Within r2SCAN+rVV10, the cubic PdCu3(100)/tetragonal BaHfN2(001) interface is found to have a minimum interfacial distance of 1.94 Å and an interface dipole Δ of 3.38 eV.